DFT results

Within MACE-MPA-0 (machine-learned potential), MgCd4S2Te3 (space group R3m) is found to have a formation energy of -0.61 eV per atom.